Simulation summary

Hf2Sn in Cmmm, +1% biaxial strain in the (100) plane / r²SCAN / lowest optical-branch frequency at the BZ center (negative for an imaginary mode) 84.90 cm^-1
ZrSnNa2Se4 in P2/m, no. 10 / rSCAN / computed bandgap energy 0.00 eV
ordered Mg0.8Zn0.2S0.4Te0.6 in Imm2, no. 44 / MACE-MPA-0 (machine-learned potential) / bulk modulus 43 GPa
ordered Ba0.5Sr1.5CoPdN in Fmmm, no. 69 / r²SCAN / lattice parameter a 6.976 Å / unit-cell parameter b 10.80 Å / unit-cell edge length c 11.06 Å / crystal density 6.045 g/cm^3 / nearest-neighbor distance averaged over all atoms 2.435 Å / min. Ba–1NN distance 2.828 Å
AgTi5 in P-6m2 / WC / E_form 0.03 eV atom⁻¹
WCr3Sb8 in P422, no. 89 / r2SCAN+rVV10 / DOS within ~0.4 eV of EF 0.505 states/eV per atom / spin polarization P close to the Fermi level 24.20 % / highest spin moment of any atom 3.811 μ_B
MgZn3S2Se2 in R3m, -0.5% uniaxial strain along [0001] / DFT-LDA / strain energy per atom 0.170 meV/atom / uniaxial tensile stress (negative in compression) -0.512 GPa
PtPdPb in C2/m / GGA-PBEsol / E_form -0.13 eV atom⁻¹
NbRu2Pt in P4/mmm / MS-PBEl / volume 14.6 A^3/atom
CrGeF6 in P-1, no. 2, on the lattice of CuGeF6 / GW (G₀W₀@r2SCAN) / computed bandgap energy 3.61 eV
AlTa4Ge in I422, no. 97 / r²SCAN / crystal density 13.53 g/cm^3 / nearest-neighbor distance averaged over all atoms 2.646 Å / lattice parameter a 6.283 Å / unit-cell edge length c 5.120 Å / ⟨d⟩ from the Ge site to its 10 NNs 2.663 Å
In2Ga5P7 in R3m / GGA-PBEsol / E_form -0.32 eV atom⁻¹
Cu2PtNiSr4P4 in Imm2, no. 44, +2% biaxial strain in the (001) plane / r2SCAN+SOC (remark: doubtful) / DOS within ~0.4 eV of EF 0.306 states/eV per atom
BiVY2O8 in I-4m2, no. 119 / HSE / computed direct band gap 3.346 eV
Pt3Ti5 in P-4m2, no. 115 / vdW-DF (remark: doubtful: it includes the strain energy of another functional's geometry) / E_form -0.79 eV atom⁻¹
GaGeSb in R-3m / r2SCAN+SOC / DOS within ~0.2 eV of EF 0.064 states/eV per atom